At the r2SCAN level, Ti5Nb4Pt6B18 in P-6m2 shows a theoretical density of 9.57 g/cm³, an energy relative to the most stable decomposition products of 102 meV per atom, a cohesive energy per atom of 6.65 eV per atom and a D(EF) of 0.30 per eV per atom.

At the r2SCANh level, TlCuZn10S12 in P3 shows an average volume per atom of 20 Å3/atom.

At the r2SCAN level, Ba2HgTeO6 in C2/m shows a heat of formation of -1.9 eV per atom.

According to DD-r2SCANH with spin-orbit coupling, KNa2Cu2AgP2 in P-3m1 has a computed VBM–CBM gap of 1.2 eV.